crystal	symmetry	system	theory	electron work function [eV]
TiAl2	Cmmm	(010) surface, 6.0 Å film	LDA	4.18